RuIr2(0001) slab in No. 164, slab thickness = 6.7 Å by PBE -> γ_surf 2.02 J m⁻²
ordered HgSe0.8Te0.2(1 0 0) slab in No. 119, slab thickness = 6.6 Å by r2SCAN -> γ_surf 0.20 J m⁻²
ordered In0.8Al0.2As(11-20) slab in No. 160, slab thickness = 6.5 Å by PBE -> γ_surf 0.50 J m⁻²
ordered Ta0.5Nb0.5C(11-20) slab in No. 166, slab thickness = 9.5 Å by PBE -> γ_surf 3.13 J m⁻²
MnP-type NiGe(0 0 1) slab, slab thickness = 5.7 Å by PBEsol -> γ_surf 1.61 J m⁻²
LaSbTe in P4/nmm, (100) surface, 4.4 Å film by PET-MAD-S 1.6 (machine-learned potential) -> γ_surf 0.48 J m⁻²
beta-Ga2O3 in C2/m, (100) surface, 6.1 Å film by rSCAN (remark: doubtful: it includes the strain energy of another functional's geometry) -> γ_surf 0.72 J m⁻²
Re(0001) slab in No. 194, slab thickness = 6.7 Å by SevenNet-0 (machine-learned potential) -> γ_surf 2.30 J m⁻²
ordered Ga0.5Al0.5As(0 1 0) slab in No. 8, slab thickness = 10.0 Å by PET-MAD-S 1.6+D3(BJ) (machine-learned potential) -> γ_surf 0.84 J m⁻²
rutile VO2(0 0 1) slab in No. 136, slab thickness = 7.1 Å by PET-OMat-S (machine-learned potential) -> γ_surf 1.52 J m⁻²
HfTa2Ge2Si4 in C222, (001) surface, 13.4 Å film by PET-OMat-S (machine-learned potential) -> γ_surf 2.05 J m⁻²
hexagonal Ag2O in P-3m1, (11-20) surface, 7.7 Å film by r2SCAN -> γ_surf 1.06 J m⁻²
NbMo2(10-10) slab in No. 164, slab thickness = 5.3 Å by PBEsol (remark: doubtful: the cells may differ in a second way, such as a distortion that only some of them made, so their differences needn't come from the stated change) -> γ_surf 2.73 J m⁻²
Fe2O3 in R-3c, (0001) surface, 8.9 Å film by PBE+U (remark: doubtful: it includes the strain energy of another functional's geometry) -> γ_surf 1.13 J m⁻²; vs observed: Fe2O3 (haematite, R-3c): mean surface energy = 1.357 J/m² (surface free energy in vacuo)
Zr5CN4(1 0 0) slab in No. 12, slab thickness = 14.0 Å by WC (remark: doubtful: it includes the strain energy of another functional's geometry) -> γ_surf 2.98 J m⁻²
SrPbZrTiO6(1 0 0) slab in No. 82, slab thickness = 5.7 Å by PBE -> γ_surf 0.65 J m⁻²
TiSiO4(0 0 1) slab in No. 13, slab thickness = 6.7 Å by rigid-ion Morse (force field) -> γ_surf 1.38 J m⁻²
NiPt(10-10) slab in No. 166, slab thickness = 6.2 Å by EAM (force field) -> γ_surf 2.54 J m⁻²
MgCdSTe(11-20) slab in No. 156, slab thickness = 4.3 Å by PBEsol+D3(BJ) (remark: doubtful: it includes the strain energy of another functional's geometry) -> γ_surf 0.53 J m⁻²
ordered Sn0.5Si0.5O2(0 1 0) slab in No. 65, slab thickness = 12.9 Å by MACE-MPA-0 (machine-learned potential) -> γ_surf 1.08 J m⁻²
ordered Ga0.5Al0.5N(1 0 0) slab in No. 31, slab thickness = 6.3 Å by PET-OMat-S (machine-learned potential) -> γ_surf 1.93 J m⁻²
Te in Pm-3m, (111) surface, 7.3 Å film by LDA -> γ_surf 0.73 J m⁻²
PbGe(11-20) slab in No. 166, slab thickness = 3.4 Å by LDA -> γ_surf 0.59 J m⁻²
InGa2Al2As5(11-20) slab in No. 160, slab thickness = 4.1 Å by PET-MAD-S 1.6+D3(BJ) (machine-learned potential) -> γ_surf 0.69 J m⁻²
ordered Ta0.5Nb0.5N(11-20) slab in No. 187, slab thickness = 7.4 Å by PET-OMat-S (machine-learned potential) -> γ_surf 2.21 J m⁻²
ordered Zr0.5Ti0.5Si(0 1 0) slab in No. 26, slab thickness = 5.1 Å by LDA (remark: doubtful: it includes the strain energy of another functional's geometry) -> γ_surf 2.71 J m⁻²
Sc2InN3(1 1 0) slab in No. 139, slab thickness = 4.5 Å by PBE -> γ_surf 1.02 J m⁻²
TiGeSi in C2/c, (001) surface, 6.5 Å film by PBE -> γ_surf 1.68 J m⁻²
TiNbN2(0 0 1) slab in No. 141, slab thickness = 10.7 Å by optB86b-vdW (remark: doubtful: it includes the strain energy of another functional's geometry) -> γ_surf 1.60 J m⁻²
PtSb2 in P-3m1, (11-20) surface, 9.8 Å film by PBEsol -> γ_surf 0.93 J m⁻²
Ga2Al3As5 in Cm, (11-20) surface, 6.0 Å film by LDA (remark: doubtful: it includes the strain energy of another functional's geometry) -> γ_surf 0.92 J m⁻²
NiAs-type TiAs(11-20) slab, slab thickness = 9.0 Å by PBE (remark: doubtful: it includes the strain energy of another functional's geometry) -> γ_surf 1.39 J m⁻²